A (501) slab of orthorhombic Cu2ZnIn2S5 (space group C2221) was studied in r²SCAN, where its surface energy per unit area equals 0.56 J m⁻². A (11-1) slab of monoclinic ThNiGe3 (space group P2/m) (no spin) was studied in r²SCAN, where its surface energy per unit area equals 1.08 J m⁻². Within r²SCAN+rVV10, a (100) slab of monoclinic TiSe3 (space group P21/m) is found to have a surface energy per unit area of 0.31 J m⁻². A (20-23) slab of hexagonal Sc3N2S (space group P63/mmc) was studied in r²SCAN+rVV10, where its surface energy per unit area equals 1.91 J m⁻². Within r²SCAN+rVV10, a (111) slab of tetragonal NaIn2Ga (space group P4/mmm) (remark: perhaps lowered by a distortion) is found to have a surface energy per unit area of 0.52 J m⁻². A (101) slab of orthorhombic Cu2GeS3 (space group Imm2) was studied in r²SCAN, where its surface energy per unit area equals 0.37 J m⁻². Within r²SCAN, a (01-11) slab of trigonal La9Co2Pb3 (space group P-3m1) (no spin) is found to have a surface energy per unit area of 0.71 J m⁻². The (001) surface of perovskite CaRhO3 (space group Pnma) was studied in r²SCAN, where its surface energy per unit area equals 1.46 J m⁻². Within r²SCAN, a (10-10) slab of hexagonal Ni2Si3 (space group P63/mmc) (no spin) is found to have a surface energy per unit area of 1.60 J m⁻². The (110) surface of Li2SrAg2 (space group P4/mmm) was studied in PBEsol, where its surface energy per unit area equals 0.63 J m⁻². Within r²SCAN, a (10-11) slab of rhombohedral ScFeCo2 (space group R-3m) is found to have a surface energy per unit area of 2.20 J m⁻². Within r²SCAN, a (211) slab of tetragonal ordered FeGa0.25Al0.75 (space group I4/mmm) is found to have a surface energy per unit area of 1.92 J m⁻². A (100) slab of rutile SnO2 (space group P42/mnm) was studied in r²SCAN, where its surface energy per unit area equals 1.46 J m⁻². A (31-1) slab of monoclinic Ti2V2C3 (space group C2/m) was studied in r²SCAN, where its surface energy per unit area equals 2.13 J m⁻². The (10-13) surface of Fe2Co3Ge (space group P-3m1) was studied in r²SCAN, where its surface energy per unit area equals 2.27 J m⁻². A (230) slab of monoclinic ZnBeSi2N4 (space group Pc) was studied in r²SCAN (remark: may be polar), where its surface energy per unit area equals 2.51 J m⁻². Within r²SCAN, a (0001) slab of hexagonal ordered Sc1.5Ga0.5N (space group P63/mmc) is found to have a surface energy per unit area of 2.02 J m⁻². Within r²SCAN, a (001) slab of orthorhombic Mg2MnPd6 (space group Pnma) is found to have a surface energy per unit area of 1.58 J m⁻². Within r²SCAN+U, a (110) slab of cubic K3MoF6 (space group Fm-3m) (remark: perhaps lowered by a distortion) is found to have a surface energy per unit area of 0.28 J m⁻². A (0001) slab of pilsenite (Bi4Te3) was studied in LDA, where its surface energy per unit area equals 0.24 J m⁻². Within r²SCAN, the (001) surface of Ba4Hf3TiO12 (space group P4/mmm) is found to have a surface energy per unit area of 1.13 J m⁻². Within r²SCAN, a (101) slab of tetragonal ordered AgIn0.5Al0.5Se2 (space group I-4) is found to have a surface energy per unit area of 0.35 J m⁻². A (210) slab of antiperovskite Er3AlC was studied in r²SCAN, where its surface energy per unit area equals 1.66 J m⁻². Within r²SCAN, the (213) surface of Cs3Ta(O2)4 (space group I-42m) (remark: may be polar) is found to have a surface energy per unit area of 0.35 J m⁻².